Computed values

PET-OMat-S (machine-learned potential) run on trigonal PtNiGe (space group No. 156) (remark: without LO-TO splitting) finished: top zone-centre optical mode = 260 cm-1
GGA-PBE run on orthorhombic K2Au2GeSe4 (space group No. 70) (remark: without LO-TO splitting) finished: top zone-centre optical mode = 269 cm-1
PET-OMat-S (machine-learned potential) run on AgCd (space group Pm-3m) (remark: without LO-TO splitting) finished: top zone-centre optical mode = 122 cm-1
EAM (force field) run on Fe3CoPt8 (space group P2/m) (remark: not the ground state; without LO-TO splitting) finished: top zone-centre optical mode = 225 cm-1
GGA-PBE run on TlBr, sheet, +0.8% biaxial strain in its plane (remark: without LO-TO splitting) finished: top zone-centre optical mode = 108 cm-1
GGA-PBEsol run on orthorhombic InGa2As3 (space group No. 44) (remark: without LO-TO splitting) finished: top zone-centre optical mode = 263 cm-1
GGA-PBEsol run on tetragonal ordered Ga0.75Al0.25N (space group No. 115) (remark: without LO-TO splitting) finished: top zone-centre optical mode = 752 cm-1
SevenNet-l3i5 (machine-learned potential) run on rhombohedral Hf2Nb2TiC5 (space group No. 160) (remark: without LO-TO splitting) finished: top zone-centre optical mode = 656 cm-1
SevenNet-0 (machine-learned potential) run on Al2O2Se (space group I4/mmm) (remark: without LO-TO splitting) finished: top zone-centre optical mode = 711 cm-1
GGA-PBEsol run on WTe2 (tungsten telluride), free-standing 2D crystal, strained +3% along both in-plane axes (remark: without LO-TO splitting) finished: top zone-centre optical mode = 242 cm-1
MACE-MPA-0 (machine-learned potential) run on tetragonal BaSnO2Se (space group No. 123) (remark: without LO-TO splitting) finished: top zone-centre optical mode = 321 cm-1
PET-OMat-S (machine-learned potential) run on orthorhombic CuAuSn8 (space group No. 21) (remark: without LO-TO splitting) finished: top zone-centre optical mode = 151 cm-1